Simulation summary

AuI₇Pb (C2/c, No. 15) / DFT (PBE) / density ρ: 2.47 g/cm³ / E_hull (compound itself excluded from the hull): 8 meV atom⁻¹ / atomization energy per atom: 1.93 eV per atom
Ba3CdIn2O5S2 (I-4m2) / r2SCAN meta-GGA / density ρ: 5.95 g/cm³ / atomization energy per atom: 4.59 eV per atom
PbSr₂ (Pnma, No. 62) / r2SCAN meta-GGA / density ρ: 5.41 g/cm³ / E_hull (compound itself excluded from the hull): -89 meV atom⁻¹ / atomization energy per atom: 2.85 eV per atom
CrS₃Th (Pnma, No. 62) / DFT (PBEsol) / density ρ: 6.66 g/cm³ / density of states at the Fermi level: 0.16 per eV per atom
Cu₃S₈Tl (R3̄, No. 148) / r²SCAN+rVV10 / density ρ: 5.15 g/cm³ / E_hull (compound itself excluded from the hull): 39 meV atom⁻¹ / atomization energy per atom: 3.46 eV per atom / density of states at the Fermi level: 0.30 per eV per atom
B₆CeFe₂ (Immm, No. 71) / DFT (PBE) / density ρ: 6.53 g/cm³ / E_hull (compound itself excluded from the hull): -46 meV atom⁻¹ / atomization energy per atom: 6.31 eV per atom / density of states at the Fermi level: 0.35 per eV per atom
KLiPt (P4/nmm) / r2SCAN meta-GGA / density ρ: 5.72 g/cm³ / atomization energy per atom: 2.91 eV per atom
C₂CrTi (P6₃/mmc, No. 194) / r2SCAN meta-GGA / density ρ: 5.68 g/cm³ / E_hull (compound itself excluded from the hull): 61 meV atom⁻¹ / atomization energy per atom: 6.28 eV per atom / density of states at the Fermi level: 0.08 per eV per atom
CuGaGeS₄ (I4̄, No. 82) / r2SCAN meta-GGA / density ρ: 3.87 g/cm³ / E_hull (compound itself excluded from the hull): -1 meV atom⁻¹ / atomization energy per atom: 3.78 eV per atom [observed: CuGaGeS4 (tetragonal): density = 3.83 g/cm³ (directly measured)]
PdPt2I6 (P-1) / r²SCAN+rVV10 / density ρ: 7.17 g/cm³ / atomization energy per atom: 3.00 eV per atom
BaMg₂ (Fd3̄m, No. 227) / r2SCAN meta-GGA / density ρ: 3.00 g/cm³ / E_hull (compound itself excluded from the hull): 15 meV atom⁻¹ / atomization energy per atom: 1.90 eV per atom / density of states at the Fermi level: 1.25 per eV per atom
CaGa2Se4 (I422) / r²SCAN+rVV10 / density ρ: 4.73 g/cm³ / atomization energy per atom: 3.87 eV per atom [observed: CaGa2Se4 (BaIn2Se4 type, Fddd): density = 4.68 g/cm³ (directly measured density)]
Cl₇Cr₃K₄O₆ (C2/m, No. 12) / r2SCAN meta-GGA / density ρ: 2.13 g/cm³ / atomization energy per atom: 3.84 eV per atom
Bi₂BrTe (R3̄m, No. 166) / r²SCAN+rVV10 / density ρ: 7.25 g/cm³ / E_hull (compound itself excluded from the hull): 22 meV atom⁻¹ / atomization energy per atom: 2.66 eV per atom / density of states at the Fermi level: 0.03 per eV per atom
GePbS₃ (P2₁/c, No. 14) / DFT (PBE) / density ρ: 4.56 g/cm³ / E_hull (compound itself excluded from the hull): -6 meV atom⁻¹ / atomization energy per atom: 3.61 eV per atom [observed: density = 5.05 g/cm³ (monoclinic)]
Ni₂P₆Pt (P2₁, No. 4) / r2SCAN meta-GGA / density ρ: 6.39 g/cm³ / E_hull (compound itself excluded from the hull): 43 meV atom⁻¹ / atomization energy per atom: 4.43 eV per atom / density of states at the Fermi level: 0.04 per eV per atom
LuNi₂B₂C (lutetium nickel borocarbide) (I4/mmm, No. 139) / r2SCAN meta-GGA / density ρ: 8.68 g/cm³ / E_hull (compound itself excluded from the hull): -19 meV atom⁻¹ / atomization energy per atom: 6.16 eV per atom / density of states at the Fermi level: 0.55 per eV per atom
scheelite-type BiMo₂NaO₈ (I4̄, No. 82) / r2SCAN meta-GGA / density ρ: 5.79 g/cm³ / E_hull (compound itself excluded from the hull): -33 meV atom⁻¹ / atomization energy per atom: 5.16 eV per atom [observed: density = 5.713 g/cm³ (scheelite-type, single crystal, calculated from X-ray cell)]
SbSeI (antimony selenide iodide) (Pnma, No. 62) / r²SCAN+D4 / density ρ: 5.25 g/cm³ [observed: density = 5.88 g/cm³ (298 K, X-ray)]
La2CuFeO6 (R-3) / r²SCAN+U / density ρ: 6.94 g/cm³ / E_hull (compound itself excluded from the hull): -3 meV atom⁻¹
AlCoRhTa (F4̄3m, No. 216) / r2SCAN meta-GGA / density ρ: 10.86 g/cm³ / E_hull (compound itself excluded from the hull): 42 meV atom⁻¹ / atomization energy per atom: 6.07 eV per atom / density of states at the Fermi level: 0.15 per eV per atom
Ba₂InNO₂ (Cmc2₁, No. 36) / r2SCAN meta-GGA / density ρ: 6.42 g/cm³ / E_hull (compound itself excluded from the hull): 91 meV atom⁻¹ / atomization energy per atom: 4.61 eV per atom
KSbF₆ (potassium hexafluoroantimonate(V)) (R3̄, No. 148) / r2SCAN meta-GGA / density ρ: 3.14 g/cm³ / atomization energy per atom: 3.84 eV per atom [observed: KSbF6 (cubic, Ia-3): density = 3.457 g/cm³]
AuBiK₂ (Cmcm, No. 63) / r²SCAN+rVV10 / density ρ: 5.87 g/cm³ / E_hull (compound itself excluded from the hull): -36 meV atom⁻¹ / atomization energy per atom: 2.54 eV per atom
chalcopyrite BCuSe₂ / r²SCAN+rVV10 / density ρ: 5.77 g/cm³ / E_hull (compound itself excluded from the hull): 33 meV atom⁻¹ / atomization energy per atom: 4.15 eV per atom
ErOF (erbium oxide fluoride) (P4/nmm, No. 129) / r2SCAN meta-GGA / density ρ: 10.02 g/cm³ / E_hull (compound itself excluded from the hull): 115 meV atom⁻¹ [observed: ErOF (phase not stated): density = 8.65 g/cm³]
H₄Li₂Mn (Fd3̄m, No. 227) / r2SCAN meta-GGA / density ρ: 1.98 g/cm³ / E_hull (compound itself excluded from the hull): 27 meV atom⁻¹ / atomization energy per atom: 2.51 eV per atom
GeNa₂S₃ (Cc, No. 9) / r²SCAN+rVV10 / density ρ: 2.45 g/cm³ / E_hull (compound itself excluded from the hull): 49 meV atom⁻¹ / atomization energy per atom: 3.54 eV per atom [observed: GeNa2S3 (monoclinic, P21/c): density = 2.6 g/cm³ (calculated from lattice parameters, X-ray)]
Lu₂Rh₃Zr (P3̄m1, No. 164) / DFT (PBE) / density ρ: 11.12 g/cm³ / E_hull (compound itself excluded from the hull): 19 meV atom⁻¹ / atomization energy per atom: 6.16 eV per atom / density of states at the Fermi level: 0.71 per eV per atom
Na2SnF6 (C2/m), no spin / r²SCAN+U / density ρ: 2.70 g/cm³ [observed: Na2SnF6 (tetragonal): density = 3.64 g/cm³]
CoV2O5 (C2/c) / r²SCAN+U / density ρ: 4.14 g/cm³ / E_hull (compound itself excluded from the hull): 37 meV atom⁻¹
Cs2KVF6 (Fm-3m) / DFT (PBE) / density ρ: 4.01 g/cm³ / E_hull (compound itself excluded from the hull): -31 meV atom⁻¹ / atomization energy per atom: 4.36 eV per atom [observed: density = 4.2 g/cm³ (elpasolite, powder)]